DFT results

With r2SCAN, we obtain for Sb in Si(001) at +1% strain under H at Δμ = −0.04 eV a surface free energy γ_s of 0.301 J m⁻², a mean value of the surface stress of 0.250 N/m, a margin to a phase boundary of 0.14 eV and a segregation energy ΔE_seg of -1.09 eV.